Computed values

Calculations on Hg3CdTeSe3 (space group Cm) with GGA-PBEsol yield an atomic volume of 30.0 Å3/atom.